DFT results

[r²SCAN ΔSCF on r²SCAN+rVV10 geometries] pristine Ru(0001), C atom (in C6H5S; bonded to H and 2 C, and to Ru of the surface; C-C 1.44 Å, C-surface Ru 2.18 Å; one of 2 alike) of reacted PhSH (split into C6H5S (on Ru) and H (on Ru)), coverage 0.99 per nm² (remark: not checked against measurements; other products may be lower): core-level C 1s binding-energy shift (relative to C bonded to H and 2 C in gaseous PhSH, 1.39 and 1.39 Å from its heavy neighbours, after adding the adsorbate-free surface's work function) = -1.13 eV, initial-state part of the C 1s shift (relative to C bonded to H and 2 C in gaseous PhSH, 1.39 and 1.39 Å from its heavy neighbours, after adding the adsorbate-free surface's work function) = 1.59 eV, final-state (screening) part of the C 1s shift (relative to C bonded to H and 2 C in gaseous PhSH, 1.39 and 1.39 Å from its heavy neighbours, after adding the adsorbate-free surface's work function) = -2.72 eV
[optB88-vdW//rev-vdW-DF2] H-elimination step cyclo[CCCH₂CH₂CCCH₂CH]* → cyclo[CCCH₂CHCCCHCH₂]* + H* on an Ir(211) slab (remark: the same calculation in rev-vdW-DF2 missed its lab check): activation energy (Ea) relative to the adsorbed reactant state = 0.87 eV
[r²SCAN+rVV10] pseudomorphic Rh on bare TiC(100), 3 monolayers: electron work function = 4.65 eV, nearest-neighbor distance from the first layer to substrate C = 1.97 Å, Bader atomic charge averaged over the first layer = -0.11 e, abs(ms) per atom in the topmost layer, Hirshfeld partitioning = 0.25 μ_B, top-layer εd relative to EF = -1.71 eV
[r²SCAN on HSE06 geometries] 4H-carborundum, Cl_C–Vac_Si center, 4H polytype, charge +2, spin 3/2, on the hexagonal site of Si and the quasi-cubic site of C, about Cs symmetry (remark: such values missed their lab check; a state with opposed spins is lower; the ground state is unsure; not corrected for spin contamination; values under 150 MHz may be the supercell's): spin-spin contribution to the zero-field splitting D = 1390 MHz, magnitude of the zero-field splitting parameter E (spin-spin contribution only) = 5 MHz
[r²SCAN+rVV10 on rescaled PBEsol geometries] tantalum metal [Im3̄m, no. 229], (5 4 -1) surface, unreconstructed, vicinal to (110) (remark: not checked against measurements; run without spin, though a magnetic state lies lower): surface formation energy = 3.01 J/m^2
[transition-state theory on optB88-vdW//r²SCAN+rVV10] bare W(110) surface, reaction HfCp(OMe)3 → Hf(C5H5)(OMe)2* + OMe* (HfCp(OMe)3 = (cyclopentadienyl)trimethoxohafnium) at a full inhibitor layer of acetic acid (bound by AcOH → C2H3O2* + ½ H2; 7.4 per nm²), 1.48 nm² cell, gas at 10 Pa (remark: not checked against measurements; from a constrained structure, not a true saddle; the final products' energy is unknown; with estimated vibrations): common logarithm of the net per-site reaction rate in s⁻¹ at 150 °C, competition from other reactions ignored = -82.6, common logarithm of the net per-site reaction rate in s⁻¹ at 250 °C, competition from other reactions ignored = -68.0, common logarithm of the net per-site reaction rate in s⁻¹ at 350 °C, competition from other reactions ignored = -58.1
[r²SCAN+rVV10] sp²-bonded amorphous BN, one Cl2 molecule, at one cell's lowest site, centred 3.2 Å from the nearest atom of the undisturbed glass, closest contact Cl to N 2.85 Å, at rest (remark: the glass is a bond-switching model; for the intact gas, which may also react with the glass): q_Bader(molecule) = -0.10 e, intramolecular bond length = 2.030 Å, largest atomic displacement u_max (glass atoms only) = 0.08 Å, ΔE_strain of the amorphous host = 0.02 eV
[B2GP-PLYP-D3(BJ)//ωB97X-D3(BJ)] the gas-phase dissociative ionization e⁻ + InMe(SMe) → In(SMe)⁺ + CH3 + 2 e⁻ (remark: not checked against measurements): thermochemical threshold Eth(0 K) = 8.59 eV